First-principles data

We ran DFT-r2SCAN on Si [Fd-3m] (in tension along [111], other stresses relaxed) and found that its strain energy at 15% tensile strain is 221.8 meV atom⁻¹, its strain energy at 17.5% tensile strain is 285.9 meV atom⁻¹, its strain energy at 20% tensile strain is 351.0 meV atom⁻¹ and its strain energy at 22.5% tensile strain is 414.5 meV atom⁻¹.
We ran DFT-r2SCAN on Al2O3 [R-3c, no. 167] (corundum structure, uniaxial tension along [2-1-13], all other stress components relaxed) and found that its strain energy at 1% tensile strain is 1.1 meV atom⁻¹, its strain energy at 2.5% tensile strain is 6.8 meV atom⁻¹, its strain energy at 5% tensile strain is 25.9 meV atom⁻¹, its strain energy at 7.5% tensile strain is 54.6 meV atom⁻¹, its strain energy at 8.8% tensile strain is 71.2 meV atom⁻¹ and its strain energy at 10% tensile strain is 88.4 meV atom⁻¹.